Simulation summary

PBEsol gives a (0001) slab of β-N4Sn3 in P6_3/m (6.9 Å thick film) an E_vac − E_CBM of 5.06 eV.

HSE03 predicts that a (100) slab of BCu2GaSe4 in I-4 (10.8 Å thick film) has an E_vac − E_CBM of 4.99 eV.